DFT results

With r2SCAN, we obtain for Y$_3$Pd$_4$In$_4$ (space group Immm, #71) an ε$_2$ at 0.5 eV excluding the intraband (Drude) term of 85, an ε$_2$ at 0.75 eV excluding the intraband (Drude) term of 50, an ε$_2$ at 1 eV excluding the intraband (Drude) term of 36, an ε$_2$ at 1.25 eV excluding the intraband (Drude) term of 25, an ε$_2$ at 1.5 eV excluding the intraband (Drude) term of 19 and an ε$_2$ at 2 eV excluding the intraband (Drude) term of 14. Calculations on CaY$_2$Pt$_9$ (space group R$\bar{3}$m, #166) with r2SCAN yield an elastic stiffness constant C$_{11}$ of 276 GPa, an elastic stiffness constant C$_{12}$ of 141 GPa, an elastic stiffness constant C$_{13}$ of 123 GPa, an elastic stiffness constant C$_{33}$ of 302 GPa, an elastic stiffness constant C$_{44}$ of 38.5 GPa and an elastic stiffness constant C$_{14}$ of 17.1 GPa. With r²SCAN+U, we obtain for Mg$_2$WMoO$_6$ (space group P1, #1) a m$_e$* of 6.80 m_e. Calculations on Fe$_8$Ir (space group I4/mmm, #139) with r2SCAN yield a crystallographic density D$_x$ of 9.67 g/cm³. Calculations on AgAuAl$_2$Te$_4$ (space group I$\bar{4}$2m, #121) with r²SCAN+rVV10 yield an atomic volume of 29.9 Å³/atom. Calculations on EuPdSn (space group Pnma, #62) with r2SCAN yield a shortest Pd–Sn distance of 2.74 Å and a shortest Eu–Pd distance of 3.09 Å. Calculations on La$_3$RuPt$_2$ (space group P4/mmm, #123) with r2SCAN yield a reflectance at a wavelength of 450 nm of 49 %, a reflectance at a wavelength of 550 nm of 57 %, a reflectance at a wavelength of 633 nm of 54 % and a reflectance at a wavelength of 650 nm of 54 %. Calculations on KNa$_4$SnSb$_3$ (space group P2$_1$/c, #14) with r²SCAN+rVV10 yield an average QTAIM charge of K of 0.74 e, an average QTAIM charge of Na of 0.81 e, an average QTAIM charge of Sn of 0.26 e and an average QTAIM charge of Sb of -1.41 e. With r²SCAN+U, we obtain for KNaV$_4$O$_9$·2H$_2$O (space group C2/c, #15) a largest local spin moment inside an integration sphere of 0.70 μB and an E(best non-AM order) − E(best AM order) of -0.8 meV per magnetic atom. Calculations on YMgRhSi$_2$ (space group C2/m, #12) with r2SCAN yield a modulus of rigidity (G) of 52.6 GPa, a Young's modulus of 135 GPa, a ν of 0.28, a crystallographic density D$_x$ of 4.91 g/cm³, a bulk modulus of 100 GPa and a universal elastic anisotropy index of 0.44. With r2SCAN, we obtain for Rb$_2$Np$_3$O$_8$(TeO$_3$)$_2$ (space group P$\bar{1}$, #2) a shortest Np–O distance of 1.78 Å, a shortest Te–O distance of 1.87 Å and a shortest Rb–O distance of 2.88 Å. Calculations on TiTaPdAu (space group P4mm) with r2SCAN yield a reflectance at a wavelength of 450 nm of 50 %, a reflectance at a wavelength of 550 nm of 60 %, a reflectance at a wavelength of 633 nm of 59 % and a reflectance at a wavelength of 650 nm of 58 %. With r2SCAN, we obtain for La$_2$Mg$_3$Ni$_2$Al (space group Cm, #8) an unscreened plasma frequency of 2.57 eV, a root-mean-square Fermi velocity of 3.50 ×10⁵ m/s, a resistivity–mean free path product (ρλ) of 27.8 ×10⁻¹⁶ Ω m², a minimum plasma energy ħω_p of 1.91 eV, a largest principal value of ω$_p$ of 3.38 eV and a figure of merit ρλ along the optimal transport axis of 17.3 ×10⁻¹⁶ Ω m². Calculations on AcRuSiH (space group P4/nmm, #129) with r2SCAN yield an absorption cross section per particle volume (C$_{abs}$/V) for a small sphere immersed in water, 400 to 700 nm of 17 μm²/μm³ and an absorption cross section per particle volume (C$_{abs}$/V) for a small sphere immersed in water, 700 to 1350 nm of 7.9 μm²/μm³. With r2SCAN, we obtain for Rh$_4$Zn$_3$Ga (space group P4/mmm, #123) an absorption cross section per particle volume (C$_{abs}$/V) for a small sphere immersed in water, 400 to 700 nm of 18 μm²/μm³ and an absorption cross section per particle volume (C$_{abs}$/V) for a small sphere immersed in water, 700 to 1350 nm of 8.2 μm²/μm³. With r²SCAN+rVV10 shifted to the HSE06 gap, we obtain for RbCeAlS4 (space group P21/m) a calculated absorption onset energy minus bandgap of 0.00 eV, a direct absorption onset at α = 10 μm⁻¹ of 2.03 eV, a direct optical absorption coefficient α at λ = 589 nm of 16 per μm and an ideal solar cell efficiency for a 0.5 μm thick absorber with direct absorption only of 33.2 %. Calculations on Bi2ZnRhO6 (space group R3) with r2SCAN yield a 4d-projected electron count per Rh site in the occupied bands of 7.1, an occupied Rh 4d band center relative to the Fermi level of -2.99 eV, a 2p-projected electron count per O site in the occupied bands of 5.0 and an occupied O 2p band center relative to the Fermi level of -3.74 eV. With r2SCAN, we obtain for Y8Se (space group P-62m) an atomic volume of 31.0 Å³/atom. With r2SCAN, we obtain for Sc$_2$MnB$_6$ (space group Pbam, #55) a principal component of the electric field gradient at the manganese site of 7.03 ×10²¹ V/m², a η of the EFG at Mn of 0.78, an absolute value of eQV_zz/h at the manganese nucleus of 56.1 MHz and a highest Mn NQR frequency of 15.4 MHz. Calculations on SrNi$_4$Ga$_8$ (space group I4/mmm, #139) with r2SCAN yield a D(E$_F$) of 0.33 per eV per atom. With r2SCAN, we obtain for Sr$_2$Al$_3$Si (space group Pmm2, #25) a shortest Al–Si distance of 2.48 Å, a shortest Al–Al distance of 2.54 Å, a shortest Sr–Al distance of 3.45 Å and a shortest Sr–Si distance of 3.47 Å. With r²SCAN+U+rVV10, we obtain for FeAlBr$_6$ (space group Cm, #8) a calculated energy band gap of 1.96 eV. Calculations on CsTi$_5$Te$_8$ (space group C2/m, #12) with r²SCAN+rVV10 yield a magnetic moment per atom of 0.22 μ_B/atom. With HSE06, we obtain for Sr4LaCo5O15 (space group C2) a largest sphere-integrated Co moment magnitude of 2.70 μB and a largest sphere-integrated O moment magnitude of 0.20 μB. Calculations on LaIrPtGa2 (space group P4/nmm) with r2SCAN yield an ε$_2$ at 0.5 eV excluding the intraband (Drude) term of 54, an ε$_2$ at 0.75 eV excluding the intraband (Drude) term of 40, an ε$_2$ at 1 eV excluding the intraband (Drude) term of 35, an ε$_2$ at 1.25 eV excluding the intraband (Drude) term of 25, an ε$_2$ at 1.5 eV excluding the intraband (Drude) term of 22 and an ε$_2$ at 2 eV excluding the intraband (Drude) term of 21. With r2SCAN, we obtain for Ba$_3$MgSb$_2$O$_9$ (space group P$\bar{3}$m1, #164) a bandgap pressure coefficient α$_P$ of 58.9 meV/GPa, a calculated volumetric deformation potential of the energy gap of -7.94 eV, a calculated hydrostatic deformation potential of the lowest direct gap (dE/d ln V) of -7.18 eV and a bulk modulus of 135 GPa. Calculations on Ni$_6$AgAl (space group P4/mmm, #123) with r2SCAN yield a principal component of the electric field gradient at the silver site of -0.02 ×10²¹ V/m², a principal component of the electric field gradient at the aluminum site of -0.33 ×10²¹ V/m², a η of the EFG at Al of 0.00, an absolute value of eQV_zz/h at the aluminum nucleus of 1.18 MHz and a highest Al NQR frequency of 0.355 MHz. With r2SCAN, we obtain for Ti$_3$CBi (space group Cmcm, #63) a Fermi-level DOS including spin-orbit effects of 0.58 per eV per atom. With r2SCAN, we obtain for HoGa6 (space group P4/nbm) an ε$_2$ at 0.5 eV excluding the intraband (Drude) term of 40, an ε$_2$ at 0.75 eV excluding the intraband (Drude) term of 41, an ε$_2$ at 1 eV excluding the intraband (Drude) term of 39, an ε$_2$ at 1.25 eV excluding the intraband (Drude) term of 44, an ε$_2$ at 1.5 eV excluding the intraband (Drude) term of 48 and an ε$_2$ at 2 eV excluding the intraband (Drude) term of 37. Calculations on CaY4Te5 (space group I4/m) with r²SCAN+rVV10 yield a formation energy of -1.61 eV/atom. With r2SCAN, we obtain for MnAu$_2$Zn$_2$ (space group C2/m, #12) an unscreened plasma frequency of 4.70 eV, a root-mean-square Fermi velocity of 7.67 ×10⁵ m/s, a resistivity–mean free path product (ρλ) of 18.0 ×10⁻¹⁶ Ω m², a minimum plasma energy ħω_p of 4.07 eV, a largest principal value of ω$_p$ of 5.25 eV and a figure of merit ρλ along the optimal transport axis of 14.4 ×10⁻¹⁶ Ω m². Calculations on NaTi$_2$SbO$_6$ (space group P4mm, #99) with r2SCAN yield a distance to the convex hull of 43 meV per atom, an atomisation energy per atom of 5.63 eV/atom, a crystallographic density D$_x$ of 4.38 g/cm³ and a ΔH$_f$ (incl. SOC) of -2.621 eV/atom.